DFT results

When tetragonal ordered Mg0.5Cd0.5O (P4/mmm) is calculated with PBEsol, the energy of mixing from MgO and CdO in the Fm-3m structure is 137.6 meV/atom.